Simulation summary

Within DFT (PBE), tetragonal rutile stannic oxide (P = 4 GPa) is found to have a hole mass (harmonic mean over directions) of 1.419 m_e.

Within DFT (PBE), zinc-blende aluminum arsenide in F-43m is found to have a hole mass (harmonic mean over directions) of 0.238 m_e.

Within r2SCAN+D3(BJ), SrGaSiH in P3m1 is found to have a hole mass (harmonic mean over directions) of 0.815 m_e.

LiScS2 in R-3m was studied in optB88-vdW, where its hole mass (harmonic mean over directions) equals 0.517 m_e.

Within PBEsol+D3, zinc thioaluminate in Fd-3m is found to have a hole mass (harmonic mean over directions) of 0.585 m_e.

beryllium zinc selenide (BeZnSe$_{2}$) in R3m (ε$_{biax}$ = +1.5% in the (0001) plane) was studied in DFT (PBEsol), where its hole mass (harmonic mean over directions) equals 0.331 m_e, its energy relative to the unstrained cell equals 3.721 meV/atom and its mean in-plane stress, positive in tension equals 2.081 GPa.

Within WC, potassium tetrabromopalladate in P4/mmm (uniaxial strain ∥ [001]: +3%, transverse dimensions constant) (remark: doubtful) is found to have a hole mass (harmonic mean over directions) of 3.707 m_e.

Within DFT (PBE), potassium telluride in Fm-3m (under biaxial strain of +2% in the (001) plane, other dimensions fixed) (remark: doubtful) is found to have a hole mass (harmonic mean over directions) of 2.422 m_e.

T2-MgAl2C2 in P-3m1 was studied in DFT (PBE), where its hole mass (harmonic mean over directions) equals 0.607 m_e.

rutile germania (P = 8 GPa) was studied in DFT (PBE), where its hole mass (harmonic mean over directions) equals 1.290 m_e.

SiGe in Pmma (ε$_{biax}$ = -0.5% in the (001) plane) was studied in DFT (PBEsol) (remark: doubtful: the gap is so narrow that the bands may be inverted), where its hole mass (harmonic mean over directions) equals 0.139 m_e.

InAl$_{2}$As$_{2}$Sb in I-4m2 was studied in DFT (PBEsol), where its hole mass (harmonic mean over directions) equals 0.127 m_e, its shear modulus (Hill average) equals 31.09 GPa, its Young's modulus (Hill average) equals 79.46 GPa, its elastic constant C11 equals 107.6 GPa and its elastic constant C12 equals 26.05 GPa.

Within DFT (r2SCAN), spinel cadmium thioaluminate in Fd-3m is found to have a hole mass (harmonic mean over directions) of 0.679 m_e.

Within optB86b-vdW, layered lithium niobite (P = 8 GPa) is found to have a hole mass (harmonic mean over directions) of 0.618 m_e.

Within DFT (PBEsol), TiNiGe half-Heusler is found to have a hole mass (harmonic mean over directions) of 0.878 m_e, a shear modulus (Hill average) of 90.42 GPa, a Young's modulus (Hill average) of 228.3 GPa, an elastic constant C11 of 263.9 GPa and an elastic constant C12 of 108.3 GPa.

B1 lithium chloride (under biaxial strain of +3.6% in the (001) plane, other dimensions fixed) was studied in DFT (r2SCAN) (remark: doubtful), where its hole mass (harmonic mean over directions) equals 1.188 m_e.